{"compound": "Tl2Ti5O11", "space_group": "C2/m", "method": "r2SCAN+U+rVV10", "calculated band gap Eg [eV]": 2.69}
{"compound": "TlBa6Sr6(O2)13", "space_group": "P-1", "method": "DFT (r2SCAN)", "calculated band gap Eg [eV]": 1.30}
{"compound": "NaTaN2", "space_group": "R3", "method": "hybrid DFT (HSE06)", "calculated band gap Eg [eV]": 3.34}
{"compound": "(COS)(CO2)5", "space_group": "P21", "method": "r2SCAN+rVV10", "calculated band gap Eg [eV]": 5.41}
{"compound": "NaCo2ThN2", "space_group": "P42/nnm", "method": "DFT (r2SCAN)", "calculated band gap Eg [eV]": 0.00}
{"compound": "TaPd7Al12", "space_group": "P3m1", "system": "nonmagnetic calculation", "method": "DFT (r2SCAN)", "calculated band gap Eg [eV]": 0.00}
{"compound": "PbTiO4", "space_group": "Pca21", "method": "r2SCAN+rVV10", "calculated band gap Eg [eV]": 1.64}
{"compound": "Al17P18H3", "space_group": "Cm", "method": "hybrid DFT (HSE06)", "calculated band gap Eg [eV]": 2.23}